Calculations on an ultrathin sheet of AuGaBr4 with DFT-PBE yield a CBM depth below vacuum of 4.80 eV.

With SCAN, we obtain for an ultrathin sheet of ScBiSb2Se2Te4 (+3% uniaxial strain along a shortest lattice vector) (remark: doubtful) a CBM depth below vacuum of 4.83 eV.

With DFT-r2SCAN, we obtain for an ultrathin sheet of sodium hexachloroniobate(V) a CBM depth below vacuum of 5.39 eV.

Calculations on an ultrathin sheet of ordered InSe0.5S0.5 with HSE03 (remark: doubtful) yield a CBM depth below vacuum of 4.45 eV.

Calculations on an ultrathin sheet of W2MoS5Se with DFT (LDA) (remark: doubtful) yield a CBM depth below vacuum of 4.41 eV.

Calculations on an ultrathin sheet of BiAsSe2Te with DFT-HSE06 (remark: doubtful) yield a CBM depth below vacuum of 4.81 eV.

With HSE06@PBE, we obtain for a sheet of MgZnCl4 a CBM depth below vacuum of 3.03 eV.

Calculations on an ultrathin sheet of tin monotelluride (-1.5% uniaxial strain in its plane, at right angles to a shortest lattice vector) with DFT-PBEsol (remark: doubtful: the k-points may have missed a band edge, or a crossing of bands) yield a CBM depth below vacuum of 3.48 eV.

With DFT-r2SCAN, we obtain for an ultrathin sheet of bismuth tellurium iodide (remark: doubtful) a CBM depth below vacuum of 4.04 eV.

Calculations on an ultrathin sheet of GeBiSbTe4 (+1.5% uniaxial strain along a shortest lattice vector) with DFT-PBEsol (remark: doubtful) yield a CBM depth below vacuum of 4.34 eV.

With DFT-PBE, we obtain for an ultrathin sheet of ordered Bi2Se1.5Te1.5 (on the lattice of Bi4S3Te3) a CBM depth below vacuum of 4.59 eV.

With DFT-PBE, we obtain for an ultrathin sheet of indium(II) sulfide (+1.5% biaxial strain in its plane) a CBM depth below vacuum of 4.81 eV.

With DFT-r2SCAN, we obtain for a sheet of HfZrS4 (+3% biaxial strain in its plane) a CBM depth below vacuum of 5.06 eV.

With DFT-PBE, we obtain for an ultrathin sheet of CoNiBr4 (+1.5% biaxial strain in its plane) a CBM depth below vacuum of 5.63 eV.

With SCAN, we obtain for a sheet of Sn4S2SeTe (remark: doubtful: it relaxed to a cell whose proportions differ from the given one's by over 8%) a CBM depth below vacuum of 3.32 eV.

With DFT-r2SCAN, we obtain for an ultrathin sheet of vanadium(IV) sulfide (on the lattice of NbS2) a CBM depth below vacuum of 6.29 eV.

With PBE0@PBE, we obtain for an ultrathin sheet of ordered Ge0.5Sn0.5Se2 (+0.8% biaxial strain in its plane) a CBM depth below vacuum of 5.20 eV.

Calculations on an ultrathin sheet of ordered In0.5Ga0.5Te with DFT-HSE06 (remark: doubtful) yield a CBM depth below vacuum of 3.66 eV.

With PW91, we obtain for a sheet of GeTe a CBM depth below vacuum of 3.38 eV.

With optB88-vdW, we obtain for a sheet of GeBi2Se2Te2 (-2% uniaxial strain in its plane, at right angles to a shortest lattice vector) (remark: doubtful) a CBM depth below vacuum of 4.51 eV.

With HSE06@PBE, we obtain for an ultrathin sheet of WSSe (+0.8% biaxial strain in its plane) (remark: doubtful) a CBM depth below vacuum of 3.93 eV.

Calculations on an ultrathin sheet of BiSbTe3 (+3.2% biaxial strain in its plane) with HSEsol (remark: doubtful) yield a CBM depth below vacuum of 4.91 eV.

Calculations on an ultrathin sheet of indium(II) selenide with DFT-HSE06 yield a CBM depth below vacuum of 3.37 eV.

Calculations on a sheet of Sc2Sn2S5 with DFT-PBEsol yield a CBM depth below vacuum of 5.55 eV.

With DFT-r2SCAN, we obtain for an ultrathin sheet of MoSSe (+4.8% biaxial strain in its plane) a CBM depth below vacuum of 4.90 eV.

Calculations on an ultrathin sheet of stannic sulfide with HSE06@PBE yield a CBM depth below vacuum of 4.84 eV.

Calculations on a sheet of Al2SeS (+2% biaxial strain in its plane) with DFT (LDA) yield a CBM depth below vacuum of 4.24 eV.

With PW91, we obtain for an ultrathin sheet of CdMnCl4 (+1.2% biaxial strain in its plane) a CBM depth below vacuum of 4.50 eV.

Calculations on an ultrathin sheet of ordered W0.5Mo0.5S2 with vdW-DF-cx yield a CBM depth below vacuum of 4.27 eV.

With WC, we obtain for an ultrathin sheet of ordered Sn0.5Ge0.5S2 (+1% uniaxial strain in its plane, at right angles to a shortest lattice vector) a CBM depth below vacuum of 5.94 eV.

With DFT-PBE, we obtain for an ultrathin sheet of germanous oxide a CBM depth below vacuum of 3.05 eV.

With r²SCAN+rVV10, we obtain for an ultrathin sheet of titanium(III) bromide a CBM depth below vacuum of 4.92 eV.